According to revTPSS, an ultrathin sheet of C2GeSi (remark: doubtful: it includes the strain energy of another functional's geometry) has a mixing energy relative to isostructural SiC and GeC sheets of 3.677 meV/atom.